Computed values

At the r²SCAN level, Nb3Pd2Ta3 in C2/m shows an Im ε_inter at ħω = 3 eV of 14 and an Im ε_inter at ħω = 5 eV of 13.
According to r2SCAN+rVV10, HgI6Li2Mg in R3 has a number of 5d electrons per mercury atom in filled states of 10, a VBM-referenced center of mass of the occupied Hg 5d partial DOS of -6.44 eV, a number of 5p electrons per iodine atom in filled states of 5.6 and a VBM-referenced center of mass of the occupied I 5p partial DOS of -1.53 eV.
According to r²SCAN, La2Ni3PtSn4 in P-4m2 has an average net Bader charge per La atom of 1.55 e, an average net Bader charge per Ni atom of -0.58 e, an average net Bader charge per Pt atom of -1.27 e and an average net Bader charge per Sn atom of -0.03 e.
According to r2SCAN+rVV10, C6H5O3N in P2_1/m has an electron effective mass at 9° from [101] of 1.3 mₑ, a m_e*[010] of 2.6 mₑ and an effective mass of electrons in the [10−1] direction of 8.0 mₑ.
According to r²SCAN, CoGa2LaRh in P2_1/m has an unscreened plasma frequency of 2.40 eV, a root-mean-square Fermi velocity of 2.62 ×10⁵ m/s, an electrical resistivity times electron MFP of 24.6 ×10⁻¹⁶ Ω m², a lowest plasma frequency ω_p of 1.85 eV, a highest plasma frequency ω_p in any direction of 2.78 eV and a product of resistivity and electron mean free path along the most favourable axis of 17.6 ×10⁻¹⁶ Ω m².
According to r²SCAN, NaP2S6Y in P-1 has an energy separation between the two highest valence bands of 0.06 eV.
According to r²SCAN, AlAuPd5 in P4/mmm has an unscreened Drude ħω_p of 5.61 eV, a minimum unscreened plasma energy over polarizations of 4.87 eV, a LSPR quality factor −ε′/ε″ (λ = 633 nm) of 0.36, a total solar absorptance of an opaque surface of 37 %, a luminous transmittance of a 10 nm thick film of 28 % and a hyperbolic window width of 0.00 eV.
According to r²SCAN, LiCe2O2S2 in C2/m has an unscreened plasma frequency of 0.32 eV, a root-mean-square Fermi velocity of 0.30 ×10⁵ m/s, an electrical resistivity times electron MFP of 168 ×10⁻¹⁶ Ω m², a lowest plasma frequency ω_p of 0.12 eV, a highest plasma frequency ω_p in any direction of 0.46 eV and a product of resistivity and electron mean free path along the most favourable axis of 94.2 ×10⁻¹⁶ Ω m².
At the r²SCAN level, the 119Sn Mössbauer spectrum of Zr3Rh9Sn3Si2 in P-62m shows a δ_IS (Sn, rel. to CaSnO3 or SnO2) of 1.43 mm/s, a quadrupolar splitting for Sn of 0.29 mm/s, a Sn-site V_zz of -3.12 ×10²¹ V/m² and a η_Q(Sn) of 0.82.
At the r2SCAN+U level, Ac2NiNpO8 in P-1 shows an average net Bader charge per Ni atom of 1.29 e, an average net Bader charge per Ac atom of 2.34 e, an average net Bader charge per Np atom of 2.95 e and an average net Bader charge per O atom of -1.11 e.
At the r²SCAN level, Ga4Ge2LaRh in P4/mmm shows a minimum Ge–Ge interatomic distance of 2.40 angstrom, a NN Rh–Ga separation of 2.55 angstrom and a NN La–Ge separation of 3.33 angstrom.
At the HSE level, Na3NiRh3S8 in R-3m shows a calculated minimum direct band gap of 1.34 eV and a bandgap calculated with spin–orbit coupling (SOC) of 1.33 eV.
At the r²SCAN level, Mg5PPd6 in Cmmm shows a ρ × λ (worst axis) of 14.3 ×10⁻¹⁶ Ω m².
At the r²SCAN level, Ta3RhIr2 in P4/mmm shows a Bader volume averaged over Ta sites of 13.1 Å^3, a Bader volume averaged over Rh sites of 17.5 Å^3 and a Bader volume averaged over Ir sites of 18.8 Å^3.
At the r2SCAN+U level, NiO4S in Pmn2_1 shows a NN S–O separation of 1.45 angstrom and a NN Ni–O separation of 2.05 angstrom.
According to r2SCAN+rVV10, C25H31O2Rh in P1 has an elastic stiffness C11 of 23.9 GPa, an elastic stiffness C12 of 10.4 GPa, an elastic stiffness C13 of 3.2 GPa, an elastic stiffness C22 of 18.3 GPa, an elastic stiffness C23 of 10.3 GPa and an elastic stiffness C33 of 24.4 GPa.
According to r²SCAN, TaNbCAs in P-6m2 has a rigidity modulus of 135 GPa, a modulus of elasticity in tension of 337 GPa, a ν of 0.25, a D_calc of 10.5 g/cc, a K of 223 GPa and an elastic anisotropy index Aᵁ of 0.29.
At the r2SCAN+U+rVV10 level, AlCl2CrO2 in Pmm2 shows an average volume per atom of 15.3 A^3/atom.
At the r2SCAN+rVV10 level, AlBr7Se in Pc shows an E_above_hull of 0.0 meV/atom, a cohesive energy per atom of 2.52 eV atom⁻¹ and a D_calc of 3.67 g/cc.
At the r2SCAN+rVV10 level, CH6MnN10 in P2_1/c shows a Mn-site V_zz of -0.79 ×10²¹ V/m², a η_Q(Mn) of 0.08, an unsigned quadrupole coupling constant (QCC) of Mn of 6.26 MHz, a highest ν_NQR(Mn) of 1.88 MHz, a C-site V_zz of 4.03 ×10²¹ V/m² and a η_Q(C) of 0.11.
At the r2SCAN+rVV10 level, Cd3MnTe4 in Pmm2 shows a ΔH_f of -0.52 eV atom⁻¹.
According to r2SCAN+U, CuF4Pd in Pnc2 has an average volume per atom of 12.5 A^3/atom.
At the r²SCAN level, AlPdTa in I4mm shows an unsigned quadrupole coupling constant (QCC) of Pd of 4.18 MHz, a highest ν_NQR(Pd) of 1.26 MHz, an Al-site V_zz of -0.92 ×10²¹ V/m², a η_Q(Al) of 0.00, an unsigned quadrupole coupling constant (QCC) of Al of 3.26 MHz and a highest ν_NQR(Al) of 0.977 MHz.
According to r²SCAN, Fe2Co4GaSi in R-3m has an unscreened Drude ħω_p of 5.66 eV, a minimum unscreened plasma energy over polarizations of 5.30 eV, a lowest plasmon frequency of 1.22 eV, a width of the transparent region above the plasmon frequency of 0.00 eV, a total solar absorptance of an opaque surface of 41 % and a luminous transmittance of a 10 nm thick film of 12 %.